| crystal | symmetry | system | method | remark | ω_max(Γ) [cm-1] |
|---|---|---|---|---|---|
| cesium rubidium magnesium hydride Cs2RbMg3H9 | R-3m | uniaxial [11-20] strain of -3%, laterally clamped | SevenNet-0 (machine-learned potential) | without LO-TO splitting | 1114 |